First-principles data

* PaVN3 [Pnma]: r2SCAN meta-GGA net magnetic moment μ 0.00 μ_B/atom
* GaNbWO6 [P4/nmm]: r2SCAN meta-GGA net magnetic moment μ 0.00 μ_B/atom
* La2CoSb3 [P2_1/m]: r2SCAN+rVV10 (remark: the magnetic order is undecided) net magnetic moment μ 0.31 μ_B/atom
* Cr3Ga [P4/mmm]: r2SCAN meta-GGA net magnetic moment μ 0.75 μ_B/atom
* K5Ba3Nb4Mo4O24 [C2]: r2SCAN meta-GGA (remark: the magnetic order is undecided) net magnetic moment μ 0.00 μ_B/atom
* YAg2ScO4 [Pnnm]: r2SCAN meta-GGA net magnetic moment μ 0.00 μ_B/atom
* K4CdSbAs [R3m]: r2SCAN meta-GGA net magnetic moment μ 0.00 μ_B/atom
* MoCrB4 [P3m1]: r2SCAN meta-GGA (remark: the magnetic order is undecided) net magnetic moment μ 0.00 μ_B/atom
* Cu2ZnO4 [Fd-3m]: r2SCAN+U net magnetic moment μ 0.57 μ_B/atom
* CaMg3Te4 [P4/mmm]: r2SCAN+rVV10 net magnetic moment μ 0.00 μ_B/atom
* Li2FeV(P2O7)2 [P1]: r2SCAN+U (remark: the magnetic order is undecided) net magnetic moment μ 0.14 μ_B/atom
* FeSi-type TcSi: revTPSS net magnetic moment μ 0.00 μ_B/atom
* SrCu4As2 [R-3m]: r2SCAN meta-GGA net magnetic moment μ 0.00 μ_B/atom
* Hg2MnF6 [P21/c]: r2SCAN+U+rVV10 net magnetic moment μ 0.00 μ_B/atom
* MgCr(CO3)2 [P2_1/c]: r2SCAN+U+rVV10 net magnetic moment μ 0.00 μ_B/atom
* Ru3Si [P2_1/m]: r2SCAN meta-GGA (remark: the magnetic order is undecided) net magnetic moment μ 0.02 μ_B/atom
* ErFe3N4 [P3_121]: r2SCAN meta-GGA (remark: 4f moments left out; the magnetic order is undecided) net magnetic moment μ 0.21 μ_B/atom
* Mo2N3 [Cmc2_1]: r2SCAN meta-GGA net magnetic moment μ 0.00 μ_B/atom
* Sr2TaP2 [Ibam]: r2SCAN meta-GGA net magnetic moment μ 0.00 μ_B/atom
* CaLa2IrO6 [C2/m]: r2SCAN meta-GGA (remark: the magnetic order is undecided) net magnetic moment μ 0.10 μ_B/atom
* BaPoO3 [R3c]: r2SCAN meta-GGA net magnetic moment μ 0.00 μ_B/atom
* BiNbO5 [Immm]: r2SCAN+rVV10 net magnetic moment μ 0.00 μ_B/atom
* ZnAl2Si2 [P3]: r2SCAN meta-GGA net magnetic moment μ 0.00 μ_B/atom
* Y2ZnNiSe5 [Cm]: r2SCAN+rVV10 (remark: the magnetic order is undecided) net magnetic moment μ 0.00 μ_B/atom